* La2Mg5Ag5 in Pmmm, neutral vacant lanthanum site: r2SCAN meta-GGA change in total supercell magnetisation on introducing a vacancy 0.00 μB
* CuGe12Si16P3 in P1, carriers: electrons: HSE06 hybrid DFT HSE06 electron effective mass along the lightest direction 0.17 m0, HSE06 electron effective mass along the heaviest direction 1.29 m0, assured HSE06 electron DOS effective mass 0.69 m0, electron complexity factor (HSE06) 3.3, assured Fermi surface complexity factor for electrons from HSE06 2.9, minimum vertical separation between the two lowest conduction bands near the CBM (HSE06) 0.20 eV
* CaAg6Si2 in P4/mmm: r2SCAN meta-GGA density 7.48 g cm⁻³, E_compound − E_competing phases 27 meV/atom, crystal binding energy relative to isolated atoms 3.33 eV per atom, D(E_F) 0.29 per eV per atom
* ZnGa2SnP4 in I-42m: r2SCAN meta-GGA static ε_r 12.1
* Ca3AsN in Pnma: HSE06 hybrid DFT theoretical E_gap 1.71 eV
* BaCuZn2 in Cmcm, (010) facet: the study of adsorption in HSE06 (starting from r²SCAN's structures) H adsorption energy (HSE06) -0.477 eV
* Pd5SnSi in P4/mmm: r2SCAN meta-GGA magnetization M 0.00 μB per atom
* Er3NiGaS7 in P6_3: r²SCAN+rVV10 bulk modulus 74 GPa
* VMo4Si3 in I4/mcm, (100) surface: r2SCAN meta-GGA E_vac − E_F 4.00 eV
* double perovskite Cs2NaScCl6 in Fm-3m, (111) surface: band alignment (HSE06, as a correction to r²SCAN+rVV10) (remark: about 1.4 eV more on a face of like energy) depth of the valence band edge below the water oxidation level at pH 7 with the HSE06 hybrid functional 1.45 eV
* LaBN2 in P-1: r²SCAN+rVV10 shear modulus of elasticity 63 GPa, Young's modulus 163 GPa
* α-Ge: DFT-LDA area-averaged γ of the equilibrium crystal shape (ECS) 1.137 J/m2, Wulff shape flatness 1, crystal elongation from the Wulff construction 1, sphericity of the Wulff shape 0.98, E_form (5 nm NP) 0.193 eV per atom; vs experimental value: surface energy 1.06 J/m² ({111} implied)
* Ta3Pd3Te14 in P2_1/m: r²SCAN+rVV10 bulk modulus 36 GPa
* Li2ZnGe3 in P3m1: r²SCAN+rVV10 density 4.89 g cm⁻³, E_compound − E_competing phases 30 meV/atom, crystal binding energy relative to isolated atoms 3.07 eV per atom, D(E_F) 0.16 per eV per atom
* Rb2SiSb2 in Ibam: r2SCAN meta-GGA density 3.72 g cm⁻³, E_compound − E_competing phases 42 meV/atom, crystal binding energy relative to isolated atoms 2.67 eV per atom
* BaGdO2 in R-3m, interstitial chlorine atom: r2SCAN meta-GGA Cl-induced change in net cell magnetic moment (one atom added) 0.00 μB
* Cd2Ta2O7 in C2/m: r2SCAN meta-GGA formation energy from the elements -2.43 eV per atom
* Ni5GaAs2 in Immm: r2SCAN meta-GGA magnetization M 0.00 μB per atom
* Na2HgSnTe4 in I-4: HSE06 hybrid DFT theoretical smallest valence-to-conduction band separation at the same k-point 1.65 eV, theoretical band gap with SOC 1.44 eV
* DyPaO4 in P4/mmm: r2SCAN meta-GGA (remark: 4f moments left out) magnetization M 0.00 μB per atom
* KC3O4N3 in C2/c: r²SCAN+rVV10 V/N 13.5 Å3/atom
* LaGa6 in P4/nbm, (100) facet: r2SCAN meta-GGA E_vac − E_F 3.87 eV
* ScZr3N in Pm-3m, interstitial hydrogen atom: r2SCAN meta-GGA H binding energy (one added atom) 0.71 eV, effective volume of one added hydrogen atom 0.6 Å^3, H-induced change in net cell magnetic moment (one atom added) 0.00 μB
* Mg8ZnN6 in P6_3/mcm: r2SCAN meta-GGA density 3.07 g cm⁻³, E_compound − E_competing phases 51 meV/atom, crystal binding energy relative to isolated atoms 3.71 eV per atom